Simulation summary

one added water molecule (whole or as two hydroxyls) in amorphous Ga-Zn oxide (Ga:Zn = 1:1) (Fermi level at the conduction band minimum, against water vapour) was studied in HISS (remark: a learned potential made the glass; not checked against measurements, and a related check on crystals missed; without dispersion), where its formation-energy standard deviation over sites beside voids, charge 0, dissociated as 2 OH equals 0.50 eV and its site-to-site scatter (1σ) of the formation energy next to voids, q = 0, molecular equals 0.20 eV.